DFT results

When a C_{i} center in Pt (in the lowest form on its migration path) is calculated with RPBE (remark: the same calculation in PBEsol missed its lab check), the defect relaxation volume is 11.8 Å³.
When a vacancy of Si in Si2N2O (space group Cmc21) (net spin 0 μB at charge 0 and 1 μB at charge -1, in a metastable form at charge 0) is calculated with HISS (remark: one charge is never the lowest (negative U)), the offset ΔQ of the potential energy curve minima for charge states 0 and -1 is 7.72 amu^½ Å and the max. atomic displacement, 0/-1 is 0.81 Å.